First-principles data

We ran r²SCAN ΔSCF on r²SCAN+rVV10 geometries on a C atom (in C6H16N, which has no bond to the surface; bonded to 2 H, N and C; one of 3 alike) of reacted NEt3 (turned into C6H16N (with H from the slab, with no bond to the surface)) on OH-terminated amorphous SiO2 (4.1 OH nm⁻²) (surface coverage 0.69 nm⁻²) (remark: not checked against measurements; one small patch, and a learned potential made the glass; the surface is metastable, as it has a lower form; other products may be lower) and found that its core-level C 1s binding-energy shift (relative to C bonded to 2 H, N and C in gaseous NEt3) is 0.74 eV, its initial-state part of the C 1s shift (relative to C bonded to 2 H, N and C in gaseous NEt3) is 1.53 eV and its final-state (screening) part of the C 1s shift (relative to C bonded to 2 H, N and C in gaseous NEt3) is -0.79 eV. When a C atom (bonded to 3 H and N; one of 2 alike) of intact adsorbed SiMe3(NMe2) on ZrO2(-111) (monoclinic, clean surface) (surface coverage 0.75 nm⁻²) is calculated with PBEsol ΔSCF on r²SCAN+rVV10 geometries (remark: not checked against measurements), the E_B(C 1s) − E_B(C 1s of C bonded to 3 H and one N in SiMe3(NMe2) gas) is -0.51 eV.